Computed values

When Na2Hg2TeSe (#12) is calculated with HSE06 (remark: doubtful: it includes the strain energy of another functional's geometry), the ΔH_mix relative to NaHgSe (C2/m) and NaHgTe (C2/m) is 3.276 meV per atom.